TiRu2Ni2Al3 (Amm2) | SOGGA11 | formation enthalpy: -0.7 eV/atom
triclinic W$_2$La$_2$O$_9$, Cd atom occupying a La lattice site (site 2 of 2), 1 in 4 | rev-vdW-DF2 (remark: doubtful: it includes the strain energy of another functional's geometry) | substitution energy E$_{sub}$: 9.1 eV